Crystal	Symmetry	System	Functional	Remark	Result
Ca3Cu7MgZn	R3m	-	DFT-PBEsol	-	DOS within ~0.4 eV of EF 0.481 states/eV per atom
HfZrV2Se8	P2/m	at 1 GPa	r2SCAN+D3(BJ)	-	DOS within ~0.4 eV of EF 0.355 states/eV per atom; spin polarisation in the vicinity of the Fermi level 64.40 %; largest local magnetic moment (spin contribution) 1.458 μ_B
Cd₄Cu₂OS₅	C2/m	using the Ca₄Cu₂S₅O cell parameters	DFT-r2SCAN	-	DOS within ~0.4 eV of EF 0.171 states/eV per atom
OZr₃	P-31c	using the Ti₃O cell parameters	MS-B86bl	-	DOS within ~0.4 eV of EF 0.453 states/eV per atom
C₂Hf₃NbSi₂	P-3m1	P-3m1 configuration, 0% heteroatomic pairs	DFT-PBEsol	-	DOS within ~0.4 eV of EF 0.345 states/eV per atom
BaPbUCoO6	P4/nmm	-	DFT-r2SCAN	doubtful	DOS within ~0.4 eV of EF 0.321 states/eV per atom; spin polarisation in the vicinity of the Fermi level 6.78 %
Au₂Cr	Pnma	external pressure of 6 GPa	DFT-r2SCAN	-	DOS within ~0.4 eV of EF 0.490 states/eV per atom; largest local magnetic moment (spin contribution) 3.741 μ_B
Co₅Ti₆	Immm	using the Co₅Al₆ cell parameters	r2SCAN+rVV10	-	DOS within ~0.4 eV of EF 1.026 states/eV per atom
AlCrGa₂Rh₄	P4/mmm	external pressure of 3 GPa	DFT-PBEsol	-	DOS within ~0.4 eV of EF 0.548 states/eV per atom; largest local magnetic moment (spin contribution) 2.694 μ_B
B₄UW	Cmmm	+1% (001) biaxial strain	BLYP	-	DOS within ~0.4 eV of EF 0.836 states/eV per atom; spin polarisation in the vicinity of the Fermi level 19.62 %
Sc3WN4	P2/c	-	DFT (LDA)	-	DOS within ~0.4 eV of EF 0.190 states/eV per atom
Pd₂Si₂TiW	P2₁/m	using the TiWNi₂Si₂ cell parameters	DFT (LDA)	-	DOS within ~0.4 eV of EF 0.552 states/eV per atom
PdPt₃Se₈	R-3m	+1.8% shear deformation between [11-20] and [0001]	vdW-DF-cx	-	DOS within ~0.4 eV of EF 0.168 states/eV per atom
VZn₇	Fm-3m	-	vdW-DF2	-	DOS within ~0.4 eV of EF 0.415 states/eV per atom
Ru6Ga5Sn	Cmmm	-	DFT-PBEsol	-	DOS within ~0.4 eV of EF 0.759 states/eV per atom
C12H8AgN5S3	C2	-	PBEsol+D3(BJ)	-	DOS within ~0.4 eV of EF 0.088 states/eV per atom
BaCaMn8As4	P2/m	-	DFT-HSE06	-	DOS within ~0.4 eV of EF 0.228 states/eV per atom; spin polarisation in the vicinity of the Fermi level -35.37 %; largest local magnetic moment (spin contribution) 4.234 μ_B
B₄Fe₃Mn	C2/c	-	MS-B86bl	-	DOS within ~0.4 eV of EF 0.503 states/eV per atom; spin polarisation in the vicinity of the Fermi level -31.43 %; largest local magnetic moment (spin contribution) 2.138 μ_B
PdSiW	Pnma	using the TiPdSi cell parameters	DFT-PBEsol	-	DOS within ~0.4 eV of EF 0.580 states/eV per atom
InMg₈Pd₂Pt₄Zn	P2/m	-	DFT-PBEsol	-	DOS within ~0.4 eV of EF 0.314 states/eV per atom
Mo₂Se₈TiV	Pmm2	-	HSE06+D3(BJ)	-	DOS within ~0.4 eV of EF 0.236 states/eV per atom; spin polarisation in the vicinity of the Fermi level -9.82 %; largest local magnetic moment (spin contribution) 1.124 μ_B
Co₄Pd₄Pt₅	I4/m	-	vdW-DF	-	DOS within ~0.4 eV of EF 1.140 states/eV per atom; spin polarisation in the vicinity of the Fermi level -48.56 %; largest local magnetic moment (spin contribution) 1.933 μ_B
CdGeP2	Cm	-	DFT (LDA)	-	DOS within ~0.4 eV of EF 0.261 states/eV per atom
FeNi₂Pt₃	P-1	P-1 ordering	DFT-r2SCAN	-	DOS within ~0.4 eV of EF 0.765 states/eV per atom; spin polarisation in the vicinity of the Fermi level -56.09 %; largest local magnetic moment (spin contribution) 3.388 μ_B; relative energy E_rel (reference: C2/m ordering) -17.14 meV/atom
Pt₃S₃SeTe₄Ti	Cm	+2.4% (100) biaxial strain	rev-vdW-DF2	-	DOS within ~0.4 eV of EF 0.359 states/eV per atom; strain-induced change in total energy 9.501 meV/atom; average in-plane stress (tensile positive) 2.754 GPa
Co₃Fe₂Mn₃	Pmm2	-	DFT-PBEsol	doubtful	DOS within ~0.4 eV of EF 1.206 states/eV per atom; largest local magnetic moment (spin contribution) 1.678 μ_B
Cu₁₄MoV	Imm2	-	SOGGA	-	DOS within ~0.4 eV of EF 0.623 states/eV per atom; spin polarisation in the vicinity of the Fermi level 10.69 %; largest local magnetic moment (spin contribution) 1.520 μ_B
C₄MoSiTi₂	P3m1	-	DFT (LDA)	-	DOS within ~0.4 eV of EF 0.404 states/eV per atom
ordered NbS₀.₅Se₀.₅Te	P3m1	P3m1 configuration, 31% heteroatomic pairs	DFT (LDA)	-	DOS within ~0.4 eV of EF 0.762 states/eV per atom
Cr₄InNiSe₈	F-43m	uniaxially strained by +2.25% along [001], zero transverse strain	DFT-r2SCAN	doubtful: the run may have ended in a false, metastable or unconverged electronic or spin state	DOS within ~0.4 eV of EF 0.290 states/eV per atom; strain-induced change in total energy 1.146 meV/atom
MnPtRhTa	I-4m2	-	DFT (LDA)	-	DOS within ~0.4 eV of EF 0.774 states/eV per atom; largest local magnetic moment (spin contribution) 2.355 μ_B
Ni2Cu7Sn3	P3m1	at 20 GPa	DFT-r2SCAN	-	DOS within ~0.4 eV of EF 0.273 states/eV per atom